crystal  case  theory  remark  result
Cd-substituted ZnS in the layered hexagonal phase, kept flat, with Cd at 25% cation-site occupancy  relaxed lattice parameters and positions (zero stress), one Zn36Cd12S48 SQS, no configurational averaging  r2SCAN  the same calculation in HSE06 missed its lab check  computed electronic band gap (counting any defect levels) 1.94 eV
4 layers of GaSe stacked AbbA CaaC AbbA BccB (anion sites in capitals)  stacking written from the bottom layer up, anion sites capitalized  r2SCAN+rVV10  not checked against measurements  computed electronic band gap 1.71 eV
bilayer of GaSe-type GaInSe2 (Se-Ga-In-Se from the bottom) on ZrSe2 in AbC AccA stacking  site letters run upward, cations lowercase and anions uppercase, layers constrained to equal in-plane lattice constants  HSE06 on r2SCAN+rVV10 geometries  not checked against measurements  computed electronic band gap 1.23 eV
polar orthorhombic (Pca21) Hf0.5Zr0.5O2 with Ca on 6.25% of the cation sites and compensating vacancies on 3.12% of the O sites  (001) film at 0% biaxial strain, one quasi-random Hf15Zr15Ca2O62 cell, lowest unconstrained path found for polarization reversal in 32 formula units  HSE06 on r2SCAN+rVV10 geometries  -  computed electronic band gap (at the transition state) 5.23 eV
Y-substituted AlN in the layered hexagonal phase, kept flat, with Y at 33.3% cation-site occupancy  film constrained in plane to the (0001) net of the wurtzite phase, equibiaxial strain -2%, alloy modeled by one Al32Y16N48 SQS  PBEsol  the same calculation in HSE06 missed its lab check  computed electronic band gap (counting any defect levels) 1.99 eV
polar Pca2₁ HfO2 with cation-site fractions of 6.25% Al and 6.25% Ta  film constrained in plane to the (001) net of the polar phase, biaxially strained by 0%, own lowest-energy orientation, alloy modeled by one Hf28Al2Ta2O64 SQS  HSE06 on r2SCAN+rVV10 geometries  not checked against measurements  computed electronic band gap (counting any defect levels) 5.43 eV
Ti-doped orthorhombic Pbcn Hf0.75Zr0.25O2 with 6.25% of cation sites doped  relaxed lattice parameters and positions (zero stress), one Hf23Zr7Ti2O64 SQS, no configurational averaging  HSE06 on r2SCAN+rVV10 geometries  not checked against measurements  computed electronic band gap (counting any defect levels) 5.28 eV
wurtzite-type AlN with indium substituted on 4.17% and gadolinium on 4.17% of the cation sites  relaxed lattice parameters and positions (zero stress), one Al44In2Gd2N48 SQS, no configurational averaging  HSE06 on r2SCAN+rVV10 geometries  this method missed its lab check; 4f levels left out  computed electronic band gap (counting any defect levels) 4.83 eV
zinc blende polymorph of Al0.67Sc0.33N with an anion-site As fraction of 8.33%  relaxed lattice parameters and positions (zero stress), one Al32Sc16N44As4 SQS, no configurational averaging  PBEsol  the same calculation in HSE06 missed its lab check  computed electronic band gap (counting any defect levels) 1.28 eV
bilayer of PtSSe (S-Pt-Se from the bottom) on PtSSe (Se-Pt-S from the bottom) in AcB AcB stacking  stacking written from the bottom layer up, anion sites capitalized  optB86b-vdW  not checked against measurements  computed electronic band gap 0.41 eV
orthorhombic antipolar polymorph of ZrO2 with Pbca symmetry  in-plane lattice fixed to the polar phase's (011) plane at -3% biaxial strain, most stable orientation of this phase  PBEsol  not checked against measurements  computed electronic band gap 3.80 eV
polar orthorhombic (Pca21) Hf0.5Zr0.5O2 with Pr on 12.5% of the cation sites and compensating vacancies on 3.12% of the O sites  stress-free, one quasi-random Hf14Zr14Pr4O62 cell  r2SCAN  not checked against measurements; 4f levels left out  computed electronic band gap (counting any defect levels) 4.13 eV